First-principles data

Formula & Space group & Method & Remark & Formation energy [eV per atom] \\
\hline
WAs & No. 109 & MS2 & - & 0.12 \\
AlB$_6$As$_7$ & No. 42 & r2SCAN+rVV10 & doubtful: it includes the strain energy of another functional's geometry & 0.34 \\
TaTiSiGe & No. 6 & SevenNet-0 (machine-learned potential) & - & -0.57 \\
TiMoRu$_2$ & No. 123 & AM05 & doubtful: it includes the strain energy of another functional's geometry & -0.26 \\
ScBN$_2$ & No. 166 & r2SCAN+D3(BJ)-ATM & - & -0.40 \\
FePt$_2$Ni$_2$ & No. 44 & PET-OMat-S (machine-learned potential) & - & -0.10 \\
ScAlO$_3$ & No. 161 & SevenNet-l3i5+D3(BJ) (machine-learned potential) & - & -3.33 \\
ErNdFe12P7 & P-6 & PBE & - & -0.70 \\
Er$_3$Cr$_2$GeSi$_2$ & No. 63 & PBE & - & -0.55 \\
Zr$_5$SSe$_9$ & No. 156 & PBEsol & doubtful: it includes the strain energy of another functional's geometry & -1.37 \\
KCNTe & No. 57 & PBEsol & - & -0.14 \\
SnPbZr$_2$O$_6$ & No. 25 & PBEsol & doubtful: it includes the strain energy of another functional's geometry & -2.52 \\